First-principles data

| compound | symmetry | functional | formation energy [eV atom⁻¹] | measured |
|---|---|---|---|---|
| PbO | P6_3mc | r²SCAN | -0.98 | PbO (litharge, P4/nmm): formation enthalpy = -219 kJ/mol (298 K) |
| stannite ZnCu2GeS4 | I-42m | B3LYP | -0.59 | - |
| ThTl2Te3 | C2/m | r2SCAN+rVV10 | -0.93 | - |
| AlSc3Mn2Mg2Li4O12 | P2 | r2SCAN+U | -2.95 | - |